Computed values

Sc2Rh4Cu2B in I4/mmm, neutral Sc-on-Rh antisite, 36-atom cell by HISS -> electronic density of states near the Fermi level (within about 0.4 eV) 0.195 states/eV per atom